Calculated properties

Ta2NbWS8 (P3m1), neutral S vacancy (site 8 of 8), 48-atom cell by BEEF-vdW (remark: doubtful: the cells may differ in a second way, such as a distortion that only some of them made, so their differences needn't come from the stated change) → electronic DOS in a window of about ±0.4 eV centered on the Fermi energy 0.531 states/eV per atom